DFT results

- methylated amorphous SiO2 with 2.8 Si-CH3/nm² and 1.4 OH/nm² (model of SiOCH), reaction O-H* + Ru(EtCp)2 → O-Ru(EtCp)* + EtCpH (Ru(EtCp)2 = bis(ethylcyclopentadienyl)ruthenium) at a full inhibitor layer of 1,3-dimethylimidazol-2-ylidene (bound by IMe + H* → C5H9N2*; 0.7 per nm²), 10 Pa gas pressure, 1.45 nm² cell: transition-state theory on r2SCAN+rVV10 (remark: not checked against measurements; one patch of a glass that a learned potential made; the slab may have a lower form; with estimated vibrations) log10 of the site-normalised net rate (s⁻¹) at 150 °C, parallel reactions not considered -20.7, log10 of the site-normalised net rate (s⁻¹) at 250 °C, parallel reactions not considered -15.9, log10 of the site-normalised net rate (s⁻¹) at 350 °C, parallel reactions not considered -12.8